Calculated properties

| Formula | Case | Functional | Remark | Segregation energy from the same defect in bulk IrAl (negative if bound) [eV] |
|---|---|---|---|---|
| diffusion of the pair of substitutional Zn and a vacancy on Al sites along the Σ5 (310)[001] symmetric tilt grain boundary in CsCl-type IrAl | - | RPBE | not checked against measurements | 0.32 |
| diffusion of the Ir vacancy along the coincidence interface of IrAl(110) with Ta-terminated WC-type TaN(0001) | 9:16 coincidence cell, rotation angle 5.9°, TaN strained by -0.4% and -4.2% | DFT-r2SCAN | this method missed its lab check; an idealized interface | 1.03 |